* ZrSi₂ grown by thermal ALD on Si-terminated ZrSi₂(021) (indexed with c < a < b) from ZrBr₄ and Si₃H₈ in sequence, doses: 10 Pa for 2 s then 100 Pa for 10 s, with 5 s purges: a mean-field microkinetic model on optB88-vdW//rev-vdW-DF2 (worse than guessing on published processes) (remark: this model missed its lab check; some by-products' volatility is assumed; self-limited growth) net Si GPC at 400 °C 0.70 atoms/nm², net Zr GPC at 400 °C 0.35 atoms/nm²
* Cr substituting for Al at the Σ3 (111)[11̄0] symmetric tilt grain boundary in RhAl with the CsCl structure, solute concentration at the boundary of 1 atom/0.61 nm²: RPBE (remark: not checked against measurements; the fracture surfaces are metastable) Rice-Wang embrittlement energy per solute atom, signed negative for embrittlers and positive for cohesion enhancers, solute at its lowest-energy site on either fracture surface -0.37 eV
* β-Si3N4(0001) with 6.0 NH2 and 6.0 NH per nm², etch step (*N)2(*NH)Si(NH2) + HF(g) + HF(g) → (*N)2(*NH)SiF + HF(g) + NH3(g) (HF replacing NH2, with a second HF as the proton's relay), 1.50 nm² cell: ωB97M-V//r2SCAN+rVV10 (remark: not checked against measurements; a proton is already shared or passed in the adsorbed state) total binding energy of the two co-adsorbed molecules before reaction (negative if bound) -1.42 eV
* amorphous In-Zn oxide (In:Zn = 1:3), In atom (bonded to 6 O at 2.03 to 2.30 Å), defect-free, quenched sample 7: HSE06 on r2SCAN geometries (remark: such values missed their lab check, which had only other elements; a learned potential made the glass) ¹¹⁵In NQCC (C_Q) 214 MHz
* post-reactive complex in the gas-phase abstraction reaction of ZrF₄ with SiCl₃ to give ZrF₃ and SiCl₃F, doublet state: ωB97X-D3(BJ) entropy with respect to the infinitely separated reactants (298 K, 1 bar) -159.1 J/(mol K), Zr-Cl distance (shortest additional bond between the two reactants) 2.54 Å, Zr-Cl Mayer bond order (shortest additional bond between the two reactants) 0.61, Zr-Cl distance (longest additional bond between the two reactants) 2.79 Å, Zr-Cl Mayer bond order (longest additional bond between the two reactants) 0.31, total Hirshfeld charge of the reactant 1 fragment -0.24 e
* Re(0001) with 8.6 F/nm² on the terrace, etch step *ReF4 + *F → ReF5(g) (the Re is an adatom, and takes F from the terrace), 1.05 nm² supercell: r2SCAN+rVV10 (remark: the reference surface relaxed to a lower form; the surface rearranged as it relaxed) Re-F separation at the saddle point (bond formed in the reaction) 2.53 Å, Re-F distance at the transition state, a bond that the reaction breaks, shorter of two 2.94 Å, Re-F interatomic distance at the saddle point, longer of two bonds the reaction breaks 3.59 Å, minimum possible magnitude of the TS imaginary frequency 117 cm^-1
* reaction NbH3Cp2(g) + 13/3 SiH2I2(g) → NbSi2(s) + cyclo[CH(SiH3)CHCHCHCH](g) + 5/3 CH3CCH(g) + 4/3 SiI2(g) + 1/2 H2(g) + 6 HI(g): ωB97M-V with measured sublimation enthalpies and rev-vdW-DF2's formation energy of the solid (remark: this method missed its lab check) ΔH_rxn(298 K) 6.37 eV
* Al₃InP₄ (space group P4̄3m), carbon-on-phosphorus substitution (CP), ordered structure, atoms exchanged with the bulk elements: rev-vdW-DF2 with HSE06 band edges (remark: not checked against measurements) defect formation enthalpy with the Fermi energy at midgap 2.02 eV, ground-state defect charge for EF − EV = Eg/2 -1 e